DFT results

| formula | symmetry | case | lab value | functional | remark | result |
|---|---|---|---|---|---|---|
| Au2AsPO8 | No. 5 | - | - | DD-RSH-CAM | - | calculated band gap 5.39 eV |
| Mo2CSi | No. 194 | - | - | mBEEF | - | volume 12.6 Å³ per atom |
| Pb2Cd2S3Te | No. 6 | - | - | r2SCAN | without LO-TO splitting | highest zone-center phonon frequency 287 cm⁻¹ |
| Mg2Cd3S4Se | No. 44 | -0.75% equibiaxial strain in (001) | - | PET-OMAD-S (machine-learned potential) | - | volume 24.4 Å³ per atom |
| CaIn2SnO6 | No. 146 | +0.75% equibiaxial strain in (10-10) | - | MS-PBEl | - | calculated band gap 2.09 eV |
| MgTlBiCl6 | P312 | +1.2% biaxial strain in the (11-20) plane | - | r2SCAN | - | static dielectric constant 10.4 |
| Cs5F4Cl | No. 12 | +2.25% shear deformation between [100] and [010] | - | PBEsol | - | lowest optical phonon at the zone centre (negative if imaginary) 31.23 cm⁻¹; mean electronic relative permittivity 2.463; long-wavelength refractive index (mean over directions) 1.570 |
| NbReSe2Te2 | No. 156 | - | - | BEEF-vdW | - | density of states within about 0.2 eV of the Fermi level 0.855 states/eV per atom; spin polarisation near the Fermi level 3.10 %; largest spin moment on one atom 0.193 μB |
| PdSnSe4 | No. 12 | - | - | vdW-DF2 | without LO-TO splitting | highest zone-center phonon frequency 208 cm⁻¹ |
| HfZr2 | No. 191 | - | - | r2SCAN | - | volume 22.6 Å³ per atom |
| Y4ZrTiZn6 | C2/m | - | - | r2SCAN | - | spin polarisation near the Fermi level 1.02 % |
| Al3BNP3 | No. 8 | - | - | MACE-MPA-0 (machine-learned potential) | - | bulk modulus 85 GPa |
| Zn2ZrO4 | Fd-3m | - | - | r2SCAN | - | formation energy -2.37 eV per atom |
| TiRu3Al2 | No. 65 | - | - | HSE06 | - | formation energy -0.94 eV per atom |
| BaMg2P2 | No. 164 | - | - | N12 | - | volume 23.8 Å³ per atom |
| FeTaF6 | Fm-3m | -2% uniaxial strain along [001] | - | CHGNet 0.3.0 (machine-learned potential) | - | energy relative to the unstrained cell 1.881 meV/atom; uniaxial stress, positive in tension -1.972 GPa |
| Ti2W3C2N3 | P-6m2 | - | - | PBEsol | - | formation energy -0.66 eV per atom |
| InAl2NSb2 | No. 44 | - | - | r2SCAN | - | density of states within about 0.2 eV of the Fermi level 0.057 states/eV per atom |
| wurtzite BAs | P63mc | +0.5% biaxial strain in the (10-10) plane | unstrained BAs (zincblende, F-43m): density = 5.22 g/cm³ (300 K) | r2SCAN | - | lattice constant c 5.606 Å; density 5.151 g/cm³; mean distance to the nearest neighbour 2.069 Å; shortest distance from B to its first shell of neighbours 2.069 Å; longest distance from B to its first shell of neighbours 2.097 Å; strain normal to the (10-10) plane -0.108 % |
| SrTeO4 | No. 166 | - | - | r2SCAN | without LO-TO splitting | highest zone-center phonon frequency 717 cm⁻¹ |
| Hf6NiSb2 | No. 189 | - | - | BEEF-vdW | - | formation energy -0.46 eV per atom |
| NbRu5Al4 | P4/mmm | - | - | HSE06 | - | bulk modulus 231 GPa |
| TaPd6Al | No. 123 | - | - | PBEsol | - | calculated band gap 0.00 eV |
| Ag4S3O3 | No. 1 | - | - | PBEsol | doubtful: the gap is so narrow that the bands may be crossed or inverted | calculated smallest direct gap 0.156 eV |